| Crystal | System | Functional | Remark | out-of-plane IR intensity per cell [km/mol] |
|---|---|---|---|---|
| Ge(100)-(2×1), with one H on each dimer atom | band of the C-H stretch of CH2 bonded to C and N (mixed with the symmetric C-H stretch of CH3 bonded to N; antisymmetric C-H stretch of CH2 bonded to C and N; the lower in wavenumber of 2 such; one mode per cell) at the reacting site after the step Ge-H* + Hf(NEtMe)4 → Ge-Hf(NEtMe)3* + HNEtMe, 1.3 nm² cell | rev-vdW-DF2 | not checked against measurements; the product may have lower forms | 1.0 |
| amorphous SiO2 with 4.1 OH per nm² | band of the bend of OH bonded to Si (the lower in wavenumber of 2 such; one mode per cell) at the reacting site after the step O-H* + SiMe3(NMe2) → O-SiMe2(NMe2)* + CH4, 1.5 nm² cell | r²SCAN+rVV10 | not checked against measurements; one small patch, and a learned potential made the glass; noisy force constants; the product may have lower forms | 9.8 |
| clean Si(001)-2×1 | band of the symmetric Si-Cl stretch of Cl bonded to Si (one mode per cell) at the reacting site after the step SiH2Cl2(g) → SiHCl2* + H* (at the two atoms of one dimer (bare Ge and bare Ge)), 2.4 nm² cell | r²SCAN+rVV10 | not checked against measurements; this method's intensities are noisy on Si and Ge, and weak ones by twofold or more; the product may have lower forms | 40 |
| AlN(0001) covered by 3/4 ML NH₂ + 1/4 ML NH₃ at Al atop sites | band of the Al-N stretch of NH2 bonded to Al (mixed with the motion of the slab's own bonds; the higher in wavenumber of 2 such; one mode per cell), 1.0 nm² supercell | r²SCAN+rVV10 | not checked against measurements; the slab has an unscreened polarization field; less sure, as it couples to atoms that were held | 260 |
| β-Si₃N₄(0001) covered with NH₂ (6.0 nm⁻²) and NH (6.0 nm⁻²) | band of the antisymmetric N-H stretch of NH2 bonded to Si (2 modes per cell) at the reacting site after the step N-H* + Hf(NEtMe)4 → N-Hf(NEtMe)3* + HNEtMe, 1.5 nm² supercell | r²SCAN+rVV10 | not checked against measurements; the product may have lower forms | 0.3 |